First-principles data

[r²SCAN] a-ZrO2 with a largely disordered Ir3Sr overlayer, with 4.5 O/nm² at the interface (remark: a learned potential made the glass): metal work function after separation from the dielectric = 3.220 eV
[r²SCAN] a-ZrO2 with a Hf3Ti overlayer (remark: a learned potential made the glass): metal work function after separation from the dielectric = 3.592 eV, rigid work of separation = 4.533 J/m²
[r²SCAN] a-ZrO2 with a crystalline Mo3Cd overlayer, with 2 O/nm² at the interface (remark: a learned potential made the glass): metal work function after separation from the dielectric = 4.624 eV, rigid work of separation = 2.720 J/m²
[r²SCAN] a-HfO2 with a Hf3Pd overlayer (remark: a learned potential made the glass): metal work function after separation from the dielectric = 3.599 eV, rigid work of separation = 3.853 J/m²
[r²SCAN] a-Al2O3 with a crystalline Zr3AlN4 overlayer, with 2 O/nm² at the interface (remark: a learned potential made the glass): metal work function after separation from the dielectric = 4.489 eV, rigid work of separation = 3.380 J/m²
[r²SCAN] a-ZrO2 with a crystalline Ti3WN4 overlayer (remark: a learned potential made the glass): metal work function after separation from the dielectric = 2.952 eV, rigid work of separation = 1.898 J/m²
[r²SCAN] a-HfSiO4 with a Ta3La overlayer (remark: a learned potential made the glass): metal work function after separation from the dielectric = 2.572 eV, rigid work of separation = 1.759 J/m²
[r²SCAN] crystalline Ir on amorphous HfO2 with 2 O/nm² between them (remark: a learned potential made the glass): metal work function after separation from the dielectric = 6.121 eV, rigid work of separation = 1.984 J/m²
[r²SCAN] a-ZrO2 with a largely disordered Zn3La overlayer (remark: a learned potential made the glass): metal work function after separation from the dielectric = 2.628 eV, rigid work of separation = 2.892 J/m²
[r²SCAN] a-HfO2 with a largely disordered Tl overlayer (remark: a learned potential made the glass): metal work function after separation from the dielectric = 3.557 eV, rigid work of separation = 0.249 J/m²
[r²SCAN] a-ZrO2 with a crystalline V3TaC4 overlayer, with 2 O/nm² at the interface (remark: a learned potential made the glass): metal work function after separation from the dielectric = 5.290 eV, rigid work of separation = 2.654 J/m²
[r²SCAN] a-Al2O3 with a crystalline ZrN overlayer, with 4.5 O/nm² at the interface (remark: a learned potential made the glass): metal work function after separation from the dielectric = 5.164 eV
[r²SCAN] a-Al2O3 with a crystalline IrRe overlayer, with 4.5 O/nm² at the interface (remark: a learned potential made the glass): metal work function after separation from the dielectric = 5.862 eV, rigid work of separation = 1.782 J/m²
[r²SCAN] a-HfSiO4 with a crystalline AgTi overlayer, with 2 O/nm² at the interface (remark: a learned potential made the glass): metal work function after separation from the dielectric = 4.168 eV, rigid work of separation = 1.835 J/m²
[r²SCAN] a-HfSiO4 with a crystalline W3HfC4 overlayer, with 2 O/nm² at the interface (remark: a learned potential made the glass): metal work function after separation from the dielectric = 5.493 eV, rigid work of separation = 2.386 J/m²
[r²SCAN] a-HfO2 with a crystalline HfTa overlayer, with 2 O/nm² at the interface (remark: a learned potential made the glass): metal work function after separation from the dielectric = 3.855 eV, rigid work of separation = 3.541 J/m²
[r²SCAN] a-Al2O3 with a crystalline V3Pb overlayer, with 2 O/nm² at the interface (remark: a learned potential made the glass): metal work function after separation from the dielectric = 4.190 eV, rigid work of separation = 2.103 J/m²
[r²SCAN] crystalline WC on amorphous ZrO2 with 7 O/nm² between them (remark: a learned potential made the glass): metal work function after separation from the dielectric = 5.598 eV
[r²SCAN] a-ZrO2 with a crystalline Ti3WC4 overlayer, with 4.5 O/nm² at the interface (remark: a learned potential made the glass): metal work function after separation from the dielectric = 5.089 eV
[r²SCAN] a-Al2O3 with a crystalline Pt3Mo overlayer, with 7 O/nm² at the interface (remark: a learned potential made the glass): metal work function after separation from the dielectric = 5.998 eV, rigid work of separation = 2.282 J/m²
[r²SCAN] crystalline ZrC on amorphous ZrO2 with 2 O/nm² between them (remark: a learned potential made the glass): metal work function after separation from the dielectric = 4.501 eV, rigid work of separation = 4.092 J/m²
[r²SCAN] a-Al2O3 with a crystalline IrRe overlayer (remark: a learned potential made the glass): metal work function after separation from the dielectric = 5.270 eV, rigid work of separation = 1.744 J/m²
[r²SCAN] a-HfO2 with a largely disordered RhTi overlayer, with 4.5 O/nm² at the interface (remark: a learned potential made the glass): metal work function after separation from the dielectric = 4.180 eV
[r²SCAN] AlSb on amorphous ZrO2 (remark: a learned potential made the glass): metal work function after separation from the dielectric = 4.225 eV, rigid work of separation = 1.527 J/m²